We ran ωB97M-V/SMD//B3LYP-D4 with no outer waters on [Al(C₄H₄O₆)(H₂O)₄]+ in aqueous media (octahedral, singlet, ligand bound by 1 alcohol O and 1 carboxyl O, protonated at alcohol O and carboxyl O; ligand, in any protonation state: L-tartrate) and found that its highest occupied molecular orbital (HOMO) energy is -10.046 eV, its lowest unoccupied MO energy (orbital may be spatially diffuse) is 0.416 eV, its solvation free energy (continuum model) is -508.1 kJ mol⁻¹ and its μ about the COM is 25.17 D. We ran ωB97M-V/SMD//B3LYP-D4 with no outer waters on [Zn(OH)₂(H₂O)₃]⁰(aq) (distorted trigonal bipyramidal, singlet) and found that its highest occupied molecular orbital (HOMO) energy is -9.978 eV, its lowest unoccupied MO energy (orbital may be spatially diffuse) is 0.637 eV, its solvation free energy (continuum model) is -187.9 kJ mol⁻¹ and its dipole moment is 10.64 D. When aqueous [Mg(C6H4O2)(H2O)4] (octahedral, singlet, ligand bound by 2 phenolic O; ligand, in any protonation state: catecholate) is calculated with ωB97M-V/SMD//B3LYP-D4 with no outer waters, the highest occupied molecular orbital (HOMO) energy is -6.894 eV, the lowest unoccupied MO energy (orbital may be spatially diffuse) is 0.529 eV, the solvation free energy (continuum model) is -242.5 kJ mol⁻¹ and the dipole moment is 18.40 D. When [Ru(NH₃)₅(H₂O)]³⁺ dissolved in water (octahedral structure, 2S + 1 = 2) is calculated with ωB97M-V/SMD//B3LYP-D4 with no outer waters, the highest occupied molecular orbital (HOMO) energy is -10.063 eV, the lowest unoccupied MO energy (orbital may be spatially diffuse) is -1.388 eV, the solvation free energy (continuum model) is -1813.5 kJ mol⁻¹ and the μ about the COM is 1.18 D. We ran ωB97M-V/SMD//B3LYP-D4 with no outer waters on [GeCl₅(H₂O)]− in water (octahedral coordination, spin singlet) and found that its highest occupied molecular orbital (HOMO) energy is -9.746 eV, its lowest unoccupied MO energy (orbital may be spatially diffuse) is -0.511 eV, its solvation free energy (continuum model) is -216.2 kJ mol⁻¹ and its μ about the COM is 6.54 D. When [CuF₂(OH)(H₂O)]− in water (square planar, doublet) is calculated with ωB97M-V/SMD//B3LYP-D4 with no outer waters, the highest occupied molecular orbital (HOMO) energy is -9.686 eV, the lowest unoccupied MO energy (orbital may be spatially diffuse) is 0.373 eV, the solvation free energy (continuum model) is -330.2 kJ mol⁻¹ and the μ about the COM is 7.88 D. We ran ωB97M-V/SMD//B3LYP-D4 with no outer waters on [Se(OH)₃]+ in aqueous media (trig. pyramidal, 2S + 1 = 1) and found that its highest occupied molecular orbital (HOMO) energy is -12.186 eV, its lowest unoccupied MO energy (orbital may be spatially diffuse) is 0.141 eV, its solvation free energy (continuum model) is -376.2 kJ mol⁻¹ and its μ about the COM is 5.84 D. We ran ωB97M-V/SMD//B3LYP-D4 with no outer waters on [TiO(SO₄)(H₂O)₄]⁰(aq) (distorted octahedral, singlet, ligand bound by 1 sulfuryl O; ligand, in any protonation state: sulfate) and found that its highest occupied molecular orbital (HOMO) energy is -10.232 eV, its lowest unoccupied MO energy (orbital may be spatially diffuse) is 0.236 eV, its solvation free energy (continuum model) is -314.7 kJ mol⁻¹ and its dipole moment is 25.39 D.